Calculated properties

When gaseous SnMe(NH2)2 (name: diamido(methyl)tin) is calculated with ωB97X-D3(BJ), the Sn–C separation is 2.156 Å, the Sn–N distance (center to ligand) is 2.043 Å, the smallest ∠(C–Sn–N) is 104 °, the θ$_{max}$(C–Sn–N) is 107 ° and the N–Sn–N valence angle is 101 °.
We ran ωB97X-D3(BJ) on the ligand-exchange pathway from SnCl$_{4}$ + Al(CH$_{3}$)$_{3}$ to Sn(CH$_{3}$)Cl$_{3}$ + Al(CH$_{3}$)$_{2}$Cl in the gas phase and found that its length of the newly formed Sn–C bond in the first product is 2.10 Å, its MBO of the newly formed Sn–C bond in product 1 is 1.08, its Hirshfeld partial charge on the Sn atom of the first product is 0.56 e, its newly formed Al–Cl bond distance in product 2 is 2.11 Å, its Mayer bond order of the new Al-Cl bond in the second product is 1.14 and its Hirshfeld charge on Al in the second product is 0.58 e.